{"compound": "hydroxylated α-Al2O3(0001) (15.3 bridging OH per nm²) with adsorbed PCl3", "system": "coverage 0.73 per nm², intact", "method": "r2SCAN+rVV10", "remark": "at best metastable, as a reacted form is lower in r2SCAN+rVV10", "smallest H-acceptor separation among surface-donated O-H···Cl hydrogen bonds [Å]": 2.39, "largest change in P-Cl bond length on adsorption [Å]": 0.040}
{"compound": "adsorbed NO on a dried amorphous SiO2 surface having strained, exposed Si atoms and 1.4 free OH groups per nm²", "system": "coverage 0.69 per nm², intact", "method": "r2SCAN+rVV10", "remark": "one small patch, and a learned potential made the glass; the surface is metastable, as it has a lower form", "smallest H-acceptor separation among surface-donated O-H···N hydrogen bonds [Å]": 2.25, "largest change in N-O bond length on adsorption [Å]": -0.001}
{"compound": "HF/Si(100)-(2×1)-Br (one Br bonded to each dimer atom)", "system": "coverage 0.85 per nm², intact", "method": "r2SCAN+rVV10", "shortest H-bond distance r(H···Br), adsorbate F-H donor [Å]": 2.23, "largest change in F-H bond length on adsorption [Å]": 0.023}